PBE predicts that an ultrathin sheet of S2 Sn1 (in-plane ε_xx = ε_yy = +1%) has an electron effective mass of 0.39 m_e.
LDA gives an ultrathin sheet of S1 Se1 Zr1 (remark: doubtful: the result may have an error that comes from the set-up or the analysis) an electron effective mass of 0.39 m_e.
r2SCAN predicts that Ge2STe (Cm) (+2% biaxial strain in the (001) plane) (remark: doubtful: the gap is so narrow that the bands may be inverted) has an electron effective mass of 0.25 m_e.
rSCAN gives monoclinic Al5 B1 P6 (Cm) an electron effective mass of 0.39 m_e.
MS2 gives monoclinic Al1 As4 B1 Ga2 (Pm) (uniaxially strained by +1.5% along [100]) an electron effective mass of 0.20 m_e.
PBE+D3(BJ) predicts that orthorhombic SiS2 (uniaxially strained by -1.5% along [010]) has an electron effective mass of 0.91 m_e.
PBEsol gives orthorhombic ordered Zr0.75Ti0.25O2 (Pmm2) (remark: doubtful) an electron effective mass of 2.56 m_e.
WC predicts that orthorhombic Cs1 O1 (Immm) (uniaxially strained by +1% along [001]) has an electron effective mass of 0.57 m_e.
WC gives a sheet of Bi2Te3 an electron effective mass of 0.10 m_e.
PBEsol predicts that HfZrO4 (R-3m) has an electron effective mass of 0.93 m_e.
PBE+D3(BJ) predicts that an ultrathin sheet of Ga1 Te1 (at the lattice parameters of GaSe) has an electron effective mass of 0.27 m_e.
PBEsol gives Cs4SnGeBr12 (R-3m) (+2.25% shear strain between [1-100] and [0001]) an electron effective mass of 0.37 m_e.